Computed values

GGA-PBEsol gives ErFe2Si2 (space group I4/mmm) (-2% biaxial strain in the (001) plane) a net spin moment of 0.8 μB/atom. mBEEF predicts that CdMn2SnO6 (space group R3) has a net spin moment of 0.8 μB/atom.